Simulation summary

adsorbate-free Mo(110), surface Mo atom (bonded to H and 10 Mo, and to C of the adsorbate; 0.2 Å above the adsorbate-free surface's top heavy atom) beside intact adsorbed InMe3, θ = 0.89 nm⁻²
functional: PBEsol ΔSCF on r²SCAN+rVV10 geometries
remark: its lab check passed, but had no case like this; partly dissociated, with a bond stretched by over 18%; at best metastable, as a reacted form is lower
binding energy of the Mo 3d5/2 photoemission line (zero at the Fermi level, calibrated using one measured line): 227.93 eV
Mo 3d5/2 BE shift from the substrate signal: 0.03 eV